Calculated properties

isolated neutral H–Cr atom pair, lowest electronic state identified by scalar-relativistic r2SCAN => energy of the next electron configuration found above the lowest (0.07 Å apart) 0.93 eV, energy of the next electron configuration found above the lowest (0.4 Å apart) 0.90 eV, energy of the next electron configuration found above the lowest (0.45 Å apart) 0.81 eV, energy of the next electron configuration found above the lowest (0.5 Å apart) 0.73 eV, energy of the next electron configuration found above the lowest (0.6 Å apart) 0.69 eV, energy of the next electron configuration found above the lowest (0.7 Å apart) 0.83 eV
isolated neutral Cu–Ga atom pair, lowest electronic state identified by scalar-relativistic r2SCAN => energy of the next electron configuration found above the lowest (1.4 Å apart) 0.02 eV, energy of the next electron configuration found above the lowest (1.5 Å apart) 0.28 eV, energy of the next electron configuration found above the lowest (1.6 Å apart) 0.50 eV, energy of the next electron configuration found above the lowest (1.8 Å apart) 0.84 eV
isolated neutral Ar–Rb atom pair, lowest electronic state identified by scalar-relativistic r2SCAN => energy of the next electron configuration found above the lowest (0.45 Å apart) 0.54 eV, energy of the next electron configuration found above the lowest (0.6 Å apart) 0.61 eV, energy of the next electron configuration found above the lowest (0.9 Å apart) 0.45 eV, energy of the next electron configuration found above the lowest (1 Å apart) 0.91 eV, energy of the next electron configuration found above the lowest (1.1 Å apart) 0.41 eV, energy of the next electron configuration found above the lowest (1.2 Å apart) 0.31 eV
isolated neutral Li–In atom pair, lowest electronic state identified by scalar-relativistic r2SCAN => energy of the next electron configuration found above the lowest (0.1 Å apart) 0.80 eV, energy of the next electron configuration found above the lowest (0.125 Å apart) 0.93 eV, energy of the next electron configuration found above the lowest (0.15 Å apart) 0.97 eV, energy of the next electron configuration found above the lowest (1.5 Å apart) 0.86 eV, energy of the next electron configuration found above the lowest (1.6 Å apart) 0.67 eV, energy of the next electron configuration found above the lowest (1.8 Å apart) 0.25 eV
Sn–Sn pair (neutral atoms, isolated), lowest electronic state identified by scalar-relativistic r2SCAN => energy of the next electron configuration found above the lowest (0.35 Å apart) 0.21 eV, energy of the next electron configuration found above the lowest (0.4 Å apart) 0.12 eV, energy of the next electron configuration found above the lowest (0.45 Å apart) 0.52 eV, energy of the next electron configuration found above the lowest (0.6 Å apart) 0.59 eV, energy of the next electron configuration found above the lowest (0.7 Å apart) 0.01 eV, energy of the next electron configuration found above the lowest (0.8 Å apart) 0.35 eV
isolated neutral Cd–Hf atom pair, lowest electronic state identified by scalar-relativistic r2SCAN => energy of the next electron configuration found above the lowest (2.8 Å apart) 0.17 eV
isolated neutral Ar–Ni atom pair, lowest electronic state identified by scalar-relativistic r2SCAN => energy of the next electron configuration found above the lowest (0.25 Å apart) 0.79 eV, energy of the next electron configuration found above the lowest (0.45 Å apart) 0.80 eV, energy of the next electron configuration found above the lowest (0.5 Å apart) 0.18 eV, energy of the next electron configuration found above the lowest (1.8 Å apart) 0.29 eV, energy of the next electron configuration found above the lowest (2 Å apart) 0.08 eV, energy of the next electron configuration found above the lowest (2.2 Å apart) 0.18 eV
isolated neutral Se–Kr atom pair, lowest electronic state identified by scalar-relativistic r2SCAN => energy of the next electron configuration found above the lowest (2.4 Å apart) 0.21 eV, energy of the next electron configuration found above the lowest (2.6 Å apart) 0.48 eV, energy of the next electron configuration found above the lowest (2.8 Å apart) 0.68 eV, energy of the next electron configuration found above the lowest (3 Å apart) 0.41 eV, energy of the next electron configuration found above the lowest (3.25 Å apart) 0.21 eV, energy of the next electron configuration found above the lowest (3.5 Å apart) 0.10 eV
an isolated pair of neutral He and Zr atoms, lowest electronic state found by scalar-relativistic r2SCAN => energy of the next electron configuration found above the lowest (1.4 Å apart) 0.38 eV, energy of the next electron configuration found above the lowest (1.5 Å apart) 0.45 eV, energy of the next electron configuration found above the lowest (1.6 Å apart) 0.50 eV, energy of the next electron configuration found above the lowest (1.8 Å apart) 0.55 eV, energy of the next electron configuration found above the lowest (2 Å apart) 0.42 eV, energy of the next electron configuration found above the lowest (2.2 Å apart) 0.30 eV
isolated neutral Mn–Cu atom pair, lowest electronic state identified by scalar-relativistic r2SCAN => energy of the next electron configuration found above the lowest (0.9 Å apart) 0.61 eV, energy of the next electron configuration found above the lowest (1 Å apart) 0.58 eV, energy of the next electron configuration found above the lowest (1.1 Å apart) 0.21 eV, energy of the next electron configuration found above the lowest (1.2 Å apart) 0.36 eV, energy of the next electron configuration found above the lowest (1.3 Å apart) 0.34 eV, energy of the next electron configuration found above the lowest (1.4 Å apart) 0.39 eV
an isolated pair of neutral V and Ru atoms, lowest electronic state found by scalar-relativistic r2SCAN => energy of the next electron configuration found above the lowest (0.3 Å apart) 0.09 eV, energy of the next electron configuration found above the lowest (0.4 Å apart) 0.50 eV, energy of the next electron configuration found above the lowest (0.5 Å apart) 0.07 eV, energy of the next electron configuration found above the lowest (0.6 Å apart) 0.19 eV, energy of the next electron configuration found above the lowest (0.7 Å apart) 0.69 eV, energy of the next electron configuration found above the lowest (0.8 Å apart) 0.61 eV
isolated neutral C–Zn atom pair, lowest electronic state identified by scalar-relativistic r2SCAN => energy of the next electron configuration found above the lowest (0.45 Å apart) 0.69 eV, energy of the next electron configuration found above the lowest (0.5 Å apart) 0.55 eV, energy of the next electron configuration found above the lowest (0.6 Å apart) 0.38 eV, energy of the next electron configuration found above the lowest (0.7 Å apart) 0.05 eV, energy of the next electron configuration found above the lowest (0.8 Å apart) 0.13 eV, energy of the next electron configuration found above the lowest (0.9 Å apart) 0.09 eV
isolated neutral Mo–Ru atom pair, lowest electronic state identified by scalar-relativistic r2SCAN => energy of the next electron configuration found above the lowest (0.8 Å apart) 0.74 eV, energy of the next electron configuration found above the lowest (0.9 Å apart) 0.55 eV, energy of the next electron configuration found above the lowest (1 Å apart) 0.27 eV, energy of the next electron configuration found above the lowest (1.1 Å apart) 0.08 eV, energy of the next electron configuration found above the lowest (1.2 Å apart) 0.14 eV, energy of the next electron configuration found above the lowest (1.3 Å apart) 0.10 eV
isolated neutral Rb–W atom pair, lowest electronic state identified by scalar-relativistic r2SCAN => energy of the next electron configuration found above the lowest (1.4 Å apart) 0.76 eV, energy of the next electron configuration found above the lowest (1.5 Å apart) 0.34 eV, energy of the next electron configuration found above the lowest (1.6 Å apart) 0.02 eV, energy of the next electron configuration found above the lowest (1.8 Å apart) 0.08 eV, energy of the next electron configuration found above the lowest (2 Å apart) 0.53 eV, energy of the next electron configuration found above the lowest (2.2 Å apart) 0.93 eV
isolated neutral Ga–Mo atom pair, lowest electronic state identified by scalar-relativistic r2SCAN => energy of the next electron configuration found above the lowest (0.4 Å apart) 0.47 eV, energy of the next electron configuration found above the lowest (0.45 Å apart) 0.82 eV, energy of the next electron configuration found above the lowest (0.6 Å apart) 0.85 eV, energy of the next electron configuration found above the lowest (0.7 Å apart) 0.41 eV, energy of the next electron configuration found above the lowest (0.8 Å apart) 0.26 eV, energy of the next electron configuration found above the lowest (0.9 Å apart) 0.17 eV
isolated neutral V–Zn atom pair, lowest electronic state identified by scalar-relativistic r2SCAN => energy of the next electron configuration found above the lowest (1.6 Å apart) 0.55 eV, energy of the next electron configuration found above the lowest (1.8 Å apart) 0.08 eV, energy of the next electron configuration found above the lowest (2 Å apart) 0.16 eV, energy of the next electron configuration found above the lowest (2.2 Å apart) 0.22 eV, energy of the next electron configuration found above the lowest (2.4 Å apart) 0.20 eV